When a dilute O impurity in Zr2TiN3 [I4/mmm, No. 139] is calculated with DFT (r2SCAN), the heat of solution of O on N's site is -4.55 eV, the heat of solution of O on N's site at saturation is 0.57 eV and the change of volume by one atom of O on N's site is 0.1 Å³.

We ran DFT (r2SCAN) on a dilute O impurity in LaCeN2 [R-3m, No. 166] and found that its heat of solution of O on N's site is -6.32 eV, its heat of solution of O on N's site at saturation is 0.18 eV and its change of volume by one atom of O on N's site is -0.5 Å³.